Simulation summary

- CH3C(CH3)NCHCH(ads) on NiAl(100) with Al termination: optB88-vdW//rev-vdW-DF2 (remark: the same calculation in rev-vdW-DF2 missed its lab check) energy of formation from CH4(g), NH3(g) and H2(g) 3.09 eV
- an extra O atom in amorphous ZrB2, mean over cells: r2SCAN (remark: not checked against measurements; a most stable site has a host atom moved to another place, and a lower one may have been missed; a cell of the glass isn't fully settled; the settled glass's own saddles weren't calculated, which makes the barrier unsure; a learned potential made the glass) ZPE correction to the diffusion activation energy -0.01 eV
- clean AlN(10-10) surface, ordered monolayer of the thiol C7H8S (R-SH → RS* + H*, R = benzyl, H* on a surface anion), coverage 2.59 molecules nm⁻², 2 per surface cell: rev-vdW-DF2 (remark: this kind of calculation missed its lab check; such changes were mostly too negative) vacuum level shift ΔE_vac on coating, excluding band bending -0.91 eV
- clean GaAs(110), F atom (bonded to 2 Ga of the surface) of reacted ClF3 (split into Cl (on As), F (on As) and 2 × F (on Ga)), surface coverage 0.74 nm⁻²: PBEsol ΔSCF on r2SCAN+rVV10 geometries (remark: its lab check passed, but had no case like this; other products may be lower) F 1s binding energy (referenced to the vacuum level of the adsorbate-free surface, calibrated to one measured line) 689.67 eV
- grain boundary diffusion of Sc along the Σ5 (310)[001] symmetric tilt grain boundary in fcc Rh: r2SCAN (remark: this method missed its lab check; may depend on the cell's width) Em of the Sc interstitial/interstitialcy along [001] 1.22 eV, Em of the Sc interstitial/interstitialcy along [1-30] 1.47 eV
- solution-phase oxidation by HO2⁻ of the Si–Si linkage in Si(OH)3–SiH2F (a cluster mimicking silicon, with water as solvent), 1 M etchant, +3 explicit H2O, multi-step oxidation: DLPNO-CCSD(T)/CBS//B3LYP-D4 plus ωB97M-V/SMD solvation (remark: this method missed its lab check; the change with temperature is unreliable) log10 of the Eyring rate constant per bond (s⁻¹) at 80 °C and 1 M etchant 9.5
- 4H-carborundum, Tc substitutional on Si, 4H polytype, charge +1, spin 1, on the quasi-cubic site of Si, about C3v symmetry, nucleus: Tc with 4 C at 1.97 to 1.99 Å, part of the defect and with the most spin: HSE06 (remark: transition-metal guests' couplings missed their lab check; the orbital term is left out, and may be large) isotropic ⁹⁹Tc hyperfine coupling a -223 MHz, ⁹⁹Tc dipolar hyperfine constant b (A∥ = a + 2b) 9.47 MHz
- oxidation of the Si-H bond of SiF3-H by H2O2 in aqueous NH3, 3 more explicit waters, c(etchant) = 1 mol/L, etchant preassembled, oxidation in multiple steps: DLPNO-CCSD(T)/CBS//B3LYP-D4 plus ωB97M-V/SMD solvation (remark: this method missed its lab check; the change with temperature is unreliable) log10 of the pseudo-first-order Eyring rate constant per bond in s⁻¹ at 80 °C and 1 mol/L preassociated etchant 1.1
- SiO2(101) (α-cristobalite, 4.9 single silanols/nm²), reaction O-SiH(NMe2)2* + tBuOH → O-SiH(NMe2)(OtBu)* + HNMe2 (co-reactant's ligand exchange; following O-H* + SiH(NMe2)3 → O-SiH(NMe2)2* + HNMe2; the grafted Si is bonded to one O of the surface), lateral cell size 1.63 nm²: HSE06-D3(BJ)//r2SCAN+rVV10 calculated HOMO–LUMO gap of the thin slab before reaction (including surface states) 5.27 eV, highest occupied level of the slab relative to the vacuum level before the reaction -6.13 eV, E_LUMO of the slab vs. vacuum (before the step) -0.86 eV, calculated band gap of the thin slab after the reaction step (surface states included, any gas-phase product removed) 5.19 eV, highest occupied level of the slab relative to the vacuum level after the reaction and removal of any gaseous product -6.11 eV, lowest unoccupied orbital energy of the slab on the vacuum scale after the step, once any gaseous product has left -0.93 eV
- magnesium- and silicon-codoped wurtzite GaN, with 16.7% and 16.7% of cation sites occupied, respectively, biaxially strained (0%) (0001) film, single Ga32Mg8Si8N48 SQS, coherent polarization reversal through the layered hexagonal phase: r2SCAN (remark: the same calculation in r2SCAN+rVV10 missed its lab check; real films switch at far lower fields) intrinsic coercive field from the maximum slope of the switching path, forward 42.6 MV/cm, backward-switching intrinsic Ec, from the steepest gradient of the energy–polarization path 43.7 MV/cm
- inward C diffusion at Ti(0001), C coverage 1.9 atoms/nm², from the most stable surface site to the most stable subsurface site up to 2.15 Å deep: BEEF-vdW on rescaled rev-vdW-DF2 geometries (remark: the same calculation in rev-vdW-DF2 missed its lab check; magnetic, but relaxed without spin) overall electronic energy barrier (w/o ZPVE) 0.18 eV
- surface reaction SiHCl3* → SiHCl2* + Cl* over Si-terminated CoSi2(111) with a preadsorbed cyclopentadienyl density of 4.0 per nm², lateral cell area: 1.49 nm²: harmonic transition-state theory on RPBE//rev-vdW-DF2 (remark: the layer has a lower arrangement that the search missed; the barrier may be too low, as DFT didn't follow the whole path; the reactant is unbound in this method, so this means little) log10 of the rate constant of the forward reaction in s⁻¹ at 200 °C -11.3, log10 of the rate constant of the forward reaction in s⁻¹ at 300 °C -7.1, log10 of the rate constant of the forward reaction in s⁻¹ at 400 °C -4.1
- boron interstitial in amorphous TiSi, initial guess: largest voids, structure relaxed, mean across sites: PBEsol on r2SCAN geometries (remark: not checked against measurements; a learned potential made the glass; the glass settled further at some sites) formation energy in the B-rich limit (bulk B reference) -0.05 eV
- reaction WH2Cp2* → WH2(Cp)* + (Cp)* on W(110): RPBE//rev-vdW-DF2 (remark: an adsorbate's ring lies on the surface, and has nearly left its metal; the barrier may be too low, as DFT didn't follow the whole path; the barrier may be far too high, as the path may not begin at the reactant's lowest pose; it probably has a faster way to split) activation energy from the adsorbed reactant 0.40 eV
- gas-phase reaction Si(OCH3)4 + N2H4 → Si(NHNH2)(OCH3)3 + CH3OH: PW6B95-D3(BJ)//ωB97X-D3(BJ) (remark: the same calculation in ωB97M-V missed its lab check on activation energies) activation enthalpy ΔH‡ at 298 K for the singlet pathway from isolated reactants 104.3 kJ mol⁻¹
- (001) SrTiO3/CaTiO3 perovskite SL, 1 then 3 cation planes, unstressed, s.g. Pmc2₁, a ≤ b in pseudocubic axes: PBEsol (remark: the same calculation in PBEsol on the r2SCAN+rVV10 structure missed its lab check) optical dielectric constant ε_opt (E ∥ a) 6.19, ε^∞_bb 6.19, high-frequency dielectric constant along c 6.23
- reduced-density amorphous InGaZnO4 (ρ = 5.53 g cm⁻³), O vacancy holding one H (charge 0; as H on metal; the missing O was bonded to 1 In, 1 Ga and 1 Zn; nearest metals Ga at 1.7 Å, Zn at 2.2 Å, In at 2.3 Å, Ga at 2.8 Å and Ga at 3.3 Å): HSE06 (remark: not checked against measurements; a learned potential made the glass; it may ionize in a larger cell) relative energy referenced to the average of the two adjacent charge states (if positive, not stable at any Fermi level) 1.75 eV
- (-111) face of monoclinic-phase HfO2 hydroxylated to 2.3 terminal and 2.3 bridging OH nm⁻² with 2.3 coadsorbed H2O nm⁻², surface Hf atom (bonded to 6 O, and to O of the adsorbate; 1.9 Å below the adsorbate-free surface's top heavy atom) beside the adsorbed product of the step O-H* + Ti(OiPr)4 → O-Ti(OiPr)3* + iPrOH, surface coverage 0.76 nm⁻²: r2SCAN+rVV10 (remark: the product may have lower forms) length of the shortest hafnium–oxygen bond 2.01 angstrom, length of the longest hafnium–oxygen bond 2.28 angstrom, d(Hf–O_ads) 2.16 angstrom
- gas-phase ion-pair formation e⁻ + V(NtBu)H3 → V(NtBu)H2⁺ (rearranged) + H⁻ + e⁻: r2SCAN-D4//ωB97X-D3(BJ) (remark: not checked against measurements; the double hybrid and the other functionals disagree) thermodynamic threshold energy at 0 K 7.99 eV
- monoclinic zirconium(IV) oxide (P2_1/c), Pd at an interstitial site, lowest-energy state along the hop path: HSE06 (remark: not checked against measurements) algebraically smallest eigenvalue of Pij, the elastic dipole tensor, in the +2 charge state with EF at the valence-band edge (positive if the crystal expands) 7.2 eV, intermediate principal double-force moment of the defect (elastic dipole, positive = expansive), charge +2, Fermi level at the top of the valence band 15.3 eV, maximum eigenvalue of the elastic dipole tensor Pij for q = +2 and EF = E_VBM (positive = expansive) 17.3 eV
- P21/c monoclinic phase of ZrO2 with Sc dopants at 12.5% of cation sites and charge-neutralizing O vacancies at 3.12% of sites, on a (001) polar-phase template at 0% epitaxial strain, in its own energetically favored orientation, one Zr28Sc4O62 quasirandom configuration: HSE06 on r2SCAN+rVV10 geometries (remark: not checked against measurements) highest occupied level relative to that of the polar Pca2_1 film, aligned at the anions -0.08 eV, CBM position referenced to the CBM of the polar Pca21 film, using anion alignment -0.22 eV
- AlEt3 adsorbed on bare MgO(100), molecularly adsorbed at 0.71 per nm²: rev-vdW-DF2//r2SCAN+rVV10 (remark: not checked against measurements; counts from the monomer, though the vapour can be largely dimers) E_ads (negative for stable adsorption) -1.72 eV
- indium zinc oxide (amorphous, 2 In per 1 Zn), In atom (bonded to 6 O at 2.09 to 2.43 Å), quenched structure 3, no defects: r2SCAN (remark: such values missed their lab check, which had only other elements; a learned potential made the glass) nuclear quadrupole interaction constant C_Q(¹¹⁵In) 300 MHz, quadrupolar asymmetry parameter ηQ 0.43
- Sb_Ge-doped rutile-type GeO2 (P42/mnm) at 4.17% Ge-site occupancy (1.5×10^21 cm^-3), periodically doped with neutral impurities, r2SCAN cell parameters from before doping, excluding SOC: LAK on r2SCAN geometries (remark: not checked against measurements) dopant-induced VB edge shift (host-core reference) -0.072 eV, unfolded spectral weight of the valence band maximum 99 %, Sb character of the VBM 0.0 %, ΔE_CBM (doped minus undoped, host cores aligned) -0.116 eV, remaining spectral weight at the bottom of the conduction band 99 %, Sb contribution to the conduction band minimum 5.8 %